Simulation summary

When an isolated slab with 2 metal-atom layers built from bulk ferroelectric Pca21 ZrO2 in the (100) orientation (polarization along c, H2O adsorbed on both sides, 2 per side per 26 Å² surface cell) is calculated with r²SCAN+rVV10 (remark: not checked against measurements), the effective coordination number (ECoN) of cation layer 1, counted from the surface (average of the two surfaces) is 6.4.
We ran r²SCAN+rVV10 on an isolated slab with 6 metal-atom layers built from bulk ferroelectric Pca21 Hf0.5Zr0.5O2 in the (001) orientation (polar axis c, Hf and Zr in alternate planes, with 2 × (O added as a peroxide) on each face per 26 Å² cell, faces named by its polarization as cut) (remark: not checked against measurements; the film left that phase as it relaxed, and what it became depends on the search) and found that its ECN of cation layer 1 from the P+ surface is 6.9, its ECN of cation layer 2 from the P+ surface is 6.6, its ECN of cation layer 3 from the P+ surface is 6.6, its ECN of cation layer 4 from the P+ surface is 6.6, its ECN of cation layer 5 from the P+ surface is 6.5 and its ECN of cation layer 6 from the P+ surface is 6.6.
When an isolated slab with 6 metal-atom layers built from bulk ferroelectric Pca21 HfO2 in the (010) orientation (polar axis: c, in-plane lattice: relaxed, reference area: as cut, adsorbates: none) is calculated with r²SCAN+rVV10 (remark: not checked against measurements), the effective coordination number (ECoN) of cation layer 1, counted from the surface (average of the two surfaces) is 5.4, the effective coordination number (ECoN) of cation layer 2, counted from the surface (average of the two surfaces) is 6.8 and the effective coordination number (ECoN) of cation layer 3, counted from the surface (average of the two surfaces) is 6.9.